compound & space group & theory & result \\
\hline
RhPt2Cu2Ni3 & C2/m, monoclinic & HISS & calculated bandgap energy 0.00 eV \\
Cd2SnPbAs2Sb2 & P1, triclinic & r2SCAN+rVV10 & DOS within ~0.4 eV of E_F 0.091 states/eV per atom \\